First-principles data

Within HSE06 on r2SCAN geometries, a Zn atom (bonded to 4 O; 3.35 Å from the defect) at an O vacancy (charge +2; the missing O was bonded to 1 In, 1 Ga and 2 Zn; nearest metals Ga at 1.9 Å, Zn at 2.3 Å, Zn at 2.3 Å, In at 2.8 Å and Zn at 3.4 Å) in amorphous In-Ga-Zn oxide (In:Ga:Zn = 1:3:2) (remark: such values missed their lab check; a learned potential made the glass) is found to have a zinc-67 quadrupolar coupling C_Q of -16.2 MHz.
A Zn atom (bonded to 5 O; 3.63 Å from the defect) at an O vacancy with one H 2.6 Å away (charge -1; as H on metal; the missing O was bonded to 3 In and 1 Zn; the metals nearest to the vacant site are Ga at 1.7 Å, In at 1.7 Å, In at 2.5 Å, In at 2.9 Å and Zn at 3.2 Å) in amorphous phase of In-Ga-Zn-O with 4:1:1 cation stoichiometry was studied in HSE06 on r2SCAN geometries (remark: such values missed their lab check; a learned potential made the glass; metals trap two of the electrons, and in HSE06 such forms are almost never as stable as charge +1; the sign means little, as η is near 1), where its zinc-67 quadrupolar coupling C_Q equals -17.2 MHz.
A Zn atom (bonded to 3 O at 1.89 to 1.96 Å) in amorphous phase of In-Ga-Zn-O with 3:1:1 cation stoichiometry (non-defective cell, melt-quench realization 8) was studied in HSE06 on r2SCAN geometries (remark: such values missed their lab check; a learned potential made the glass), where its zinc-67 quadrupolar coupling C_Q equals 49.1 MHz.
Within DFT-r2SCAN, a Zn atom (bonded to 4 O at 1.98 to 2.00 Å) in non-crystalline In-Zn oxide of metal composition In:Zn = 1:5 (non-defective cell, melt-quench realization 3) (remark: such values missed their lab check; a learned potential made the glass; the sign means little, as η is near 1) is found to have a zinc-67 quadrupolar coupling C_Q of 6.4 MHz and an EFG asymmetry parameter η of 0.91.
A Zn atom (bonded to 5 O at 1.97 to 2.13 Å) in amorphous Ga-Zn oxide (Ga:Zn = 2:1) (defect-free, quenched sample 7) was studied in DFT-r2SCAN (remark: such values missed their lab check; a learned potential made the glass), where its zinc-67 quadrupolar coupling C_Q equals 17.0 MHz and its EFG asymmetry parameter η equals 0.38.
A Zn atom (bonded to 4 O at 1.95 to 2.03 Å) (the higher in coupling of 2 such) in non-crystalline In-Zn oxide of metal composition In:Zn = 1:2 (non-defective cell, melt-quench realization 3) was studied in DFT-r2SCAN (remark: such values missed their lab check; a learned potential made the glass), where its zinc-67 quadrupolar coupling C_Q equals 17.1 MHz and its EFG asymmetry parameter η equals 0.68.
A Zn atom (bonded to 4 O; 3.87 Å from the defect) at interstitial H (charge +1; as a hydroxyl; nearest metals Zn at 2.4 Å, Zn at 2.5 Å, Zn at 2.7 Å, In at 2.8 Å and Zn at 3.0 Å) in non-crystalline In-Zn oxide of metal composition In:Zn = 1:3 was studied in DFT-r2SCAN (remark: such values missed their lab check; a learned potential made the glass; the sign means little, as η is near 1), where its zinc-67 quadrupolar coupling C_Q equals -15.2 MHz and its EFG asymmetry parameter η equals 0.98.
A Zn atom (bonded to 4 O at 1.94 to 2.04 Å) in amorphous phase of In-Ga-Zn-O with 2:1:3 cation stoichiometry (non-defective cell, melt-quench realization 4) was studied in HSE06 on r2SCAN geometries (remark: such values missed their lab check; a learned potential made the glass), where its zinc-67 quadrupolar coupling C_Q equals -22.2 MHz.
A Zn atom (bonded to 5 O; 2.44 Å from the defect) at interstitial H (charge -1; as a hydroxyl; nearest metals Zn at 2.3 Å, Zn at 2.4 Å, In at 2.6 Å, Ga at 2.6 Å and Ga at 2.7 Å) in amorphous In-Ga-Zn oxide (In:Ga:Zn = 2:3:1) was studied in LAK on r2SCAN geometries (remark: such values missed their lab check; a learned potential made the glass; metals trap two of the electrons, and in HSE06 such forms are almost never as stable as charge +1; includes a lasting rearrangement of the glass), where its zinc-67 quadrupolar coupling C_Q equals 23.1 MHz.
Within LAK on r2SCAN geometries, a Zn atom (bonded to 4 O; 2.98 Å from the defect) at interstitial H (charge +1; as a hydroxyl; nearest metals In at 2.5 Å, In at 2.5 Å, In at 2.7 Å, Zn at 3.0 Å and In at 3.3 Å) in amorphous phase of In-Ga-Zn-O with 2:1:2 cation stoichiometry (remark: such values missed their lab check; a learned potential made the glass) is found to have a zinc-67 quadrupolar coupling C_Q of 24.9 MHz.
Within HSE06 on r2SCAN geometries, a Zn atom (bonded to 4 O; 3.88 Å from the defect) at interstitial H (charge -1; as H on metal; nearest metals Zn at 1.6 Å, Zn at 1.7 Å, Ga at 2.5 Å, Zn at 2.9 Å and Zn at 2.9 Å) in non-crystalline Ga-Zn oxide of metal composition Ga:Zn = 1:2 (remark: such values missed their lab check; a learned potential made the glass; usually not the lowest form at this charge; includes a lasting rearrangement of the glass) is found to have a zinc-67 quadrupolar coupling C_Q of -22.0 MHz.
A Zn atom (bonded to 4 O at 1.92 to 2.02 Å) in amorphous Ga-Zn oxide (Ga:Zn = 1:5) (defect-free, quenched sample 7) was studied in DFT-r2SCAN (remark: such values missed their lab check; a learned potential made the glass), where its zinc-67 quadrupolar coupling C_Q equals 25.5 MHz and its EFG asymmetry parameter η equals 0.48.